First-principles data

| Crystal | System | Functional | Remark | Electronic dielectric constant along a | High-frequency dielectric constant along b | ε^∞_cc |
|---|---|---|---|---|---|---|
| NaTaO₃ (perovskite) | (111) film at 0% biaxial strain, space group Pnma, pseudocubic axes a ≤ b ≤ c | PBEsol | the same calculation in PBEsol on the r2SCAN+rVV10 structure missed its lab check; functionals give different space groups | 5.28 | 5.28 | 5.27 |